CNH* → NH* + C* on Si-terminated tetragonal MoSi2(112); rev-vdW-DF2 (remark: the barrier may be too low, as DFT didn't follow the whole path); length of the breaking C-N bond in the transition state: 2.18 Å; magnitude of the TS imaginary frequency with the slab atoms held fixed: 160 cm^-1; net Bader charge on the adsorbate in the activated complex: -2.83 e; ZPE(TS) − ZPE(reactant state): -0.09 eV